anti-ThCr2Si2-type BiLa₂O₂ by WC → density of states within about 0.2 eV of the Fermi energy 0.162 states/eV per atom
Ca₂BaS₃ (P3̄m1), lattice fixed to that of BaSr₂S₃ by HLE17 → calculated band gap E_g 3.14 eV
AlGa₃PAs₃ (Pmm2), biaxial ε_∥ = +3%, (001) plane by r²SCAN → unit-cell parameter a 4.093 angstrom, length of lattice vector b 4.094 angstrom, c-axis length 10.92 angstrom, density 4.466 g/cm3, mean NN distance 2.452 angstrom, min. Ga–1NN distance 2.427 angstrom
CaPtAl2 (R3m), on the lattice of BaPtAl2 by HSEsol → calculated band gap E_g 0.00 eV
KCsO (P4/nmm) by DFT-LDA → electron band mass 0.48 m_e
LiMgHgP (F-43m) by WC → volume 17.6 Å3/atom
PbSi₇ (Cmm2) by r²SCAN (remark: without LO-TO splitting) → top zone-centre optical mode 511 1/cm
ZrSi₂O₆ (P3̄1m) by DFT-LDA → lowest zone-centre optic mode frequency (negative when imaginary) 208.6 1/cm
ZnSe (Cmc21) by GGA-PBEsol → calculated band gap E_g 1.28 eV; vs expt.: ZnSe (zincblende, F-43m): band gap = 2.7 eV (298 K)
RuWN (P2/m) by HISS → density of states within about 0.2 eV of the Fermi energy 0.353 states/eV per atom
AlZn₃Sr₂ (P6̄m2) by GGA-PBEsol → formation energy per atom -0.20 eV/atom
MnCaF₆ (R3̄), -4.5% strain applied along the [0001] axis by HISS → maximum local spin moment 2.650 Bohr magnetons, total energy per atom referenced to zero strain 2.973 meV atom⁻¹, uniaxial tensile stress (negative in compression) -1.252 GPa
RhW₄ (R3̄m) by r²SCAN → density of states within about 0.2 eV of the Fermi energy 1.107 states/eV per atom, unscreened plasma energy averaged over polarisation directions 5.253 eV, Drude ħω_p (ab-plane component) 5.033 eV, unscreened plasma frequency along c 5.668 eV, directionally averaged resistivity–mean free path product 7.670 10⁻¹⁶ Ω m², resistivity–mean free path product in the basal plane 8.076 10⁻¹⁶ Ω m²
wurtz-stannite CdAg₂SiS₄, +1.2% shear deformation between [010] and [100] by r²SCAN → total energy per atom referenced to zero strain 0.138 meV atom⁻¹, shearing stress 0.166 GPa
CdHg4S2Se3 (Imm2) by GGA-PBEsol → formation energy per atom -0.27 eV/atom
FeSi (iron monosilicide) (P6₃/mmc) by PBEsol+DMFT → largest lasting magnetic moment of any d shell in the paramagnetic regime 1.020 Bohr magnetons, instantaneous d-shell moment (maximum over sites) 1.908 Bohr magnetons, quasiparticle mass enhancement 2.462
Al₄Fe₆MnHf (C2/m) by GGA-PBEsol (remark: doubtful: the cell and its end members may not have kept one structure) → energy relative to the composition-weighted average of MnFe₃Al₂ and HfFe₃Al₂ in their Cmmm forms 22.05 meV atom⁻¹
Al₂AuNb (P4/mmm), biaxial ε_∥ = +1%, (100) plane by PET-OMat-S (machine-learned potential) → total energy per atom referenced to zero strain 1.832 meV atom⁻¹, mean in-plane stress (negative in compression) 1.751 GPa
Sn₃Ge₃SeSTe₄ (Cm) by AM05 → volume 27.0 Å3/atom
Heusler Fe₂MnSi, -0.75% strain applied along the [001] axis by GGA-PBEsol → lowest zone-centre optic mode frequency (negative when imaginary) 248.8 1/cm
Sr₃Ra₃S₂O₄ (P1̄) by DFT-LDA (remark: doubtful: it includes the strain energy of another functional's geometry) → formation energy per atom -2.50 eV/atom
AuZr₂Sc₂ (I4/mmm) by r²SCAN → density 7.121 g/cm3, mean NN distance 3.040 angstrom, unit-cell parameter a 3.234 angstrom, c-axis length 20.93 angstrom, average distance from the Au site to its 12 nearest neighbors 3.031 angstrom
W₃TaHf₄Si₄ (I4̄2m), -2.25% equibiaxial strain in (001), other strain components zero by MACE-MPA-0 (machine-learned potential) (remark: without LO-TO splitting) → top zone-centre optical mode 375 1/cm
ZrAs₂O₆F₂ (P3̄m1), at a pressure of 2 GPa by HSE06+D3 (remark: doubtful: two programs disagree under rVV10) → c-axis length 5.413 angstrom, volumetric change -10.62 %